* LiSbO2 in R-3m: PBE+D3(BJ) volume 12.7 Å³/atom
* Li4Fe2O5 in C2/c: PBE+U maximum site-projected spin moment 4.150 Bohr magnetons
* In8P3As5 in Pm, Pm site ordering, fraction of unlike pairs = 50%: GFN1-xTB (tight binding) volume 27.5 Å³/atom
* Cd2ZnTe3 in Cm: RPBE (remark: doubtful: it includes the strain energy of another functional's geometry) formation enthalpy -0.49 eV per atom
* Co2GeSi in P21/m: PBE (remark: doubtful: it includes the strain energy of another functional's geometry) formation enthalpy -0.34 eV per atom
* HfZrC2 in P4/mmm: r2SCAN (remark: without LO-TO splitting) highest optical phonon frequency at Γ 569 cm-1
* Cu2InAlO4 in P2/m: LDA+U calculated E_gap 1.36 eV
* AlSb in F-43m, +2.4% biaxial strain in the (111) plane, other dimensions held: PBE+D3(BJ) CBM effective mass 0.16 m0; vs measured: unstrained AlSb (F-43m): electron mass = 0.3 m_e (optical)
* GaBBi2 in P3m1, +1.6% biaxial strain in the (0001) plane: PBE lattice constant a 4.255 Å, c-axis length 7.046 Å, D_calc 7.494 g cm⁻³, mean nearest-neighbour distance 2.523 Å, shortest Ga–neighbor distance in the first coordination shell 2.705 Å, longest Ga bond length in the first coordination shell 2.782 Å
* WTiC in R3m: PET-MAD-S 1.6 (machine-learned potential) formation enthalpy -0.51 eV per atom
* GeSbCl in P3m1: PET-OMAD-S (machine-learned potential) (remark: doubtful: it relaxed to a cell whose proportions differ from the given one's by over 8%) volume 25.0 Å³/atom
* Hf3Zr5N8 in P-6m2, P-6m2 site ordering, fraction of unlike pairs = 12%: revTPSS (remark: doubtful: it includes the strain energy of another functional's geometry) formation enthalpy -1.83 eV per atom